DFT results

crystal	system	theory	remark	result
ZnO(0001) (wurtzite, hydroxylated, 5.6 bridging OH/nm²)	surface Zn atom (bonded to 3 O, and to Cl of the adsorbate; 1.3 Å below the adsorbate-free surface's top heavy atom; one of 2 alike) beside the adsorbed product of the step O-H* + HfCl4 → O-HfCl3* + HCl, coverage 0.92 × 10¹⁴ cm⁻²	r2SCAN ΔSCF on r2SCAN+rVV10 geometries	its lab check passed, but had no case like this; the slab has an unscreened polarization field; the slab's own field lowers the top's lines by roughly 0.2 eV against the substrate's; the product may have lower forms	Zn 2p3/2 chemical shift referenced to the substrate's own Zn 2p3/2 line 0.30 eV; initial-state Zn 2p3/2 chemical shift referenced to the substrate signal 0.25 eV
InGaZnO4 (amorphous, 6.9 surface OH per nm²)	surface Zn atom (bonded to 4 O; 1.1 Å below the adsorbate-free surface's top heavy atom) beside intact adsorbed MoF6, coverage 0.86 × 10¹⁴ cm⁻²	r2SCAN ΔSCF on r2SCAN+rVV10 geometries	its lab check passed, but had no case like this; one small patch, and a learned potential made the glass; the surface is metastable, as it has a lower form; at best metastable, as a reacted form is lower; a bond of the surface opens	Zn 2p3/2 chemical shift referenced to the substrate's own Zn 2p3/2 line 1.10 eV; initial-state Zn 2p3/2 chemical shift referenced to the substrate signal 0.90 eV; final-state contribution to the Zn 2p3/2 core-level shift relative to the substrate peak 0.20 eV
hydroxylated α-Al2O3(0001), with 15.3 bridging OH per nm²	Zn atom (bonded to 2 C, and to O of the surface) of intact adsorbed ZnEt2, coverage 0.73 per nm²	HSE06 ΔSCF on r2SCAN+rVV10 geometries	not checked against measurements	core-level Zn 2p3/2 binding-energy shift (relative to Zn bonded to 2 C in gaseous ZnEt2) -2.39 eV
(0001) face of beta-Si3N4 bearing 6.0 NH2 and 6.0 NH species per square nanometre	Zn atom (in C2H5Zn; bonded to C, and to 2 N of the surface) of the adsorbed product of the step N-H* + ZnEt2 → N-ZnEt* + C2H6, coverage 0.67 × 10¹⁴ cm⁻²	HSE06 ΔSCF on r2SCAN+rVV10 geometries	not checked against measurements; the product may have lower forms	core-level Zn 2p3/2 binding-energy shift (relative to Zn bonded to 2 C in gaseous ZnEt2) -3.04 eV